Computed values

- hafnon (HfSiO4), F_O defect, total spin moment of 0 μB in the +1 charge state and 1 μB in the 0 charge state: DD-r2SCAN (remark: one charge is never the lowest (negative U)) (+1/0) charge transition level above the VBM 7.05 eV, donor ionization energy (+1/0) 1.53 eV
- B4 ZnO, nearest-neighbor N_O–S_O pair, lowest-energy configuration for each charge state: DD-r2SCAN (remark: its two charges lie on unlike sites or axes; not checked against measurements) acceptor ionization energy (0/-1) 2.20 eV, pressure derivative of the (0/-1) level position above the valence-band maximum -2 meV/GPa, pressure coefficient of E_C − ε(0/-1) 17 meV/GPa
- alpha-Ge, nearest-neighbor S_Ge–F_i pair, total spin moment of 1 μB in the 0 charge state and 0 μB in the -1 charge state: DD-r2SCAN (remark: one charge is never the lowest (negative U); it has rearranged away from the named sites) acceptor ionization energy (0/-1) 0.60 eV, (0/-1) charge transition level below the CBM 0.11 eV
- rhombohedral BaTiO3 [R3m], Mo on Ti's site: HSE06 (remark: a charge may not be stable; less sure for a partly filled d or f shell; the carriers may be the host's own; the host's gap is unsure) (-1/-2) charge transition level above the VBM 3.46 eV, (-1/-2) charge transition level below the CBM 0.70 eV